D019 AlZr3 was studied in r2SCAN, where its density ρ equals 5.92 g/cc, its energy relative to the most stable decomposition products equals 9 meV/atom, its cohesive energy (E_coh) equals 5.47 eV atom⁻¹ and its N(E_F) equals 0.60 per eV per atom. Experiment gives AlZr3 (Pm-3m) a density of 5.971 g/cm³ (X-ray density).

Within HSE06, Bi2O2(SO3) [P1] is found to have a cell volume per atom of 14.8 A^3/atom.

α-BFO was studied in r²SCAN+U, where its net magnetic moment μ equals 0.00 μB/atom. Measurements on BiFeO3 (perovskite) find a saturation moment per atom of 0.01 μB (in a saturating field, 5 K, weak ferromagnetism of canted antiferromagnet, epitaxial film, SQUID magnetometry).

Within r²SCAN+rVV10, BaAgPb4 [Cmcm] is found to have a net magnetic moment μ of 0.00 μB/atom.

NiPrSb [P6_3/mmc, No. 194] (compare: mixture) was studied in BEEF-vdW, where its BEEF-vdW formation energy equals -0.806 eV atom⁻¹, its BEEF-vdW ensemble spread in E_form equals 0.131 eV atom⁻¹, its ensemble error estimate for the energy with respect to the mixture of competing phases equals 79 meV/atom and its fraction of ensemble samples in which its formation from the competing phases is energetically favourable equals 63 %.

RuCa2Si2 [C2/m, No. 12] was studied in r2SCAN, where its E_form equals -0.62 eV atom⁻¹.

Zr3Sc [P6_3/mmc, No. 194] was studied in r²SCAN+rVV10, where its G-modulus equals 47 GPa and its Young's modulus E equals 120 GPa.

Zn12Ni5Sr2 [R-3m, No. 166] was studied in r2SCAN, where its cell volume per atom equals 15.2 A^3/atom.

Within r2SCAN, aluminium antimonate [Pbcn, No. 60] is found to have a bulk modulus of 238 GPa.

Al2Ag2TeS3 [C2, No. 5] was studied in QSGW with the vertex, where its quasiparticle band gap from QSGW including vertex corrections equals 3.15 eV and its minimum direct band gap from QSGW with vertex corrections equals 3.21 eV.

Within r²SCAN+rVV10, BiDy3O3 [C2/m, No. 12] is found to have a cell volume per atom of 18.5 A^3/atom.

Ni in an interstitial position in monoclinic cobalt monogermanide [C2/m, No. 12] was studied in r2SCAN, where its change in total cell magnetisation on addition of one nickel atom equals 2.11 μB.

Within r2SCAN, Fe2USi2 [I4/mmm, No. 139] (without spin polarization) is found to have a bulk modulus of 197 GPa.

Ge23O44(CO4) [C2] was studied in r²SCANh, where its cell volume per atom equals 13.2 A^3/atom.

AlBa2Ge2 [C2/m, No. 12] was studied in PBEsol, where its cell volume per atom equals 29.9 A^3/atom.

Al2Hf5C3 [R-3m, No. 166] was studied in r2SCAN, where its bulk modulus equals 156 GPa.

Within r²SCANh, Lu8Bi7VO32 [C2] is found to have a cell volume per atom of 12.4 A^3/atom.

Within r2SCAN, V3GeC2 [P6_3/mmc, No. 194] is found to have a bulk modulus of 201 GPa.

Within r²SCAN, at 300 K with vibrations, InReZr2 [P4/mmm, No. 123] is found to have an equilibrium volume at 300 K (r2SCAN + phonons) of 20.17 A^3/atom.

the Zr6O2N (11-21) surface [P-31m, No. 162] was studied in r2SCAN, where its surface energy σ equals 1.69 J/m2.

the Cu3IrLa2 (102) surface [Fmmm, No. 69] was studied in r2SCAN, where its vacuum work function equals 3.19 eV.

SnBeSb2 [I-42d, No. 122] was studied in r²SCAN+rVV10, where its surface energy of the most stable facet and termination equals 0.64 J/m2.

the Er2TeO6 (100) surface [P4_2/mnm, No. 136] was studied in r2SCAN, where its surface energy σ equals 1.38 J/m2.

ZnNdRbSe3 [Cmcm, No. 63] was studied in r2SCAN, where its E_form equals -1.62 eV atom⁻¹.